DFT results

optB88-vdW predicts that Li6SnSi2F18 (P3) (remark: doubtful: it includes the strain energy of another functional's geometry) has a Li2SnF6–Li2SiF6 mixing energy (P321 endmembers as reference) of 3.895 meV atom⁻¹.